Cs2HfS4 (Pbca) / r2SCAN+rVV10 / formation enthalpy -1.56 eV atom⁻¹
CaMg5Ni2O8 (I4/mmm) / r2SCAN+U+rVV10 / formation enthalpy -2.58 eV atom⁻¹
Zr12Hg4N11 (P-3m1) / r2SCAN meta-GGA / formation enthalpy -1.59 eV atom⁻¹
Sn12Ir3H (P1), non-spin-polarized / r2SCAN meta-GGA / formation enthalpy -0.12 eV atom⁻¹
Ga4Zn3Ge3N10 (P21) / HSE06 hybrid DFT / formation enthalpy -0.38 eV atom⁻¹
TiZrCs4As4 (I222) / r2SCAN meta-GGA / formation enthalpy -0.86 eV atom⁻¹
Sr5Rh2Bi (I4/mcm) / r2SCAN meta-GGA / formation enthalpy -0.51 eV atom⁻¹
Ge2Ir4O3 (P-1) / r2SCAN meta-GGA / formation enthalpy -0.62 eV atom⁻¹
Zn4CdHg3Se8 (P-4) / r2SCAN+rVV10 / formation enthalpy -0.59 eV atom⁻¹
InNi4Nb (P4/nmm) / r2SCAN meta-GGA / formation enthalpy -0.12 eV atom⁻¹
YBC (Cmcm) / GGA-PBEsol / formation enthalpy -0.48 eV atom⁻¹
YScGe3 (P63/mmc) / r2SCAN meta-GGA / formation enthalpy -0.61 eV atom⁻¹